Simulation summary

GeSnO2 [No. 99] was studied in r2SCAN, where its computed band gap equals 0.92 eV.

Within PET-MAD-S 1.6+D3(BJ) (machine-learned potential), Ba3CaBr8 [Pm-3m] (remark: without LO-TO splitting) is found to have a highest zone-center phonon frequency of 147 cm⁻¹.

AgNbO3 [No. 127] was studied in r2SCAN, where its energy relative to the Pm-3m structure equals -17.34 meV/atom.

WC-type WN was studied in revPBE, where its density of states within about 0.2 eV of the Fermi level equals 0.509 states/eV per atom and its mean Fermi velocity equals 7.129 10⁵ m/s.

CuSn2ZnO4 [No. 107] was studied in PBE+D3, where its volume equals 16.5 Å³ per atom.

Within PBE+U, TlCoW2O8 [No. 1] is found to have a net magnetic moment of 0.33 μB per atom.

Within PBE+D3(BJ), TiSSe [P63mc] is found to have a density of 4.473 g/cm³ and a mean distance to the nearest neighbour of 2.467 Å.

K2PtBr4 [No. 123] ((001) in-plane biaxial strain of +1.6%) was studied in PBE, where its strain normal to the (001) plane equals -0.844 %.

Within PBEsol, Zn3SeTe2 [I-4m2] is found to have a lattice constant a of 4.199 Å, a lattice constant c of 17.69 Å, a density of 5.647 g/cm³, a mean distance to the nearest neighbour of 2.546 Å, a shortest distance from Zn to its first shell of neighbours of 2.485 Å and a longest distance from Zn to its first shell of neighbours of 2.608 Å.

Within PBEsol, CaF2 [Fm-3m] is found to have a computed band gap of 7.24 eV. In experiments on it, the band gap is 12.5 eV.

Within PBEsol, TaSi4C5 [No. 156] ((0001) in-plane biaxial strain of -1.5%) is found to have a density of states within about 0.2 eV of the Fermi level of 0.317 states/eV per atom, an energy relative to the unstrained cell of 8.628 meV/atom and a mean in-plane stress, positive in tension of -8.179 GPa.

In2GeSiO7 [No. 8] ((001) plane strained biaxially by +2%, remaining dimensions unchanged) was studied in PBEsol, where its mean in-plane stress, positive in tension equals 5.558 GPa.